Within r2SCAN+SOC, In at the Ag position ($\mathrm{In_{Ag}}$) (next to 8 Ag and 4 Au) in tetragonal Au$_{2}$Ag$_{3}$ (I4/mmm) (1/15 substitution) (remark: doubtful: it includes the strain energy of another functional's geometry) is found to have a substitution energy E$_{sub}$ of -0.25 eV.

Na at the Ca position ($\mathrm{Na_{Ca}}$) in monoclinic Ca$_{4}$Bi$_{6}$O$_{13}$ (Pm) (1/8 substitution) was studied in HSE06 hybrid DFT, where its substitution energy E$_{sub}$ equals 4.52 eV.

Within vdW-DF3-opt2, Br substituting for Te (2-fold site) in a sheet of GeTe (1 in 16) (remark: doubtful: it includes the strain energy of another functional's geometry) is found to have a substitution energy E$_{sub}$ of -0.46 eV.

F at the O position ($\mathrm{F_{O}}$) in rhombohedral NaBa$_{3}$BiO$_{6}$ (R$\bar{3}$c) (1/24 substitution) was studied in DFT (PBEsol), where its substitution energy E$_{sub}$ equals -1.32 eV.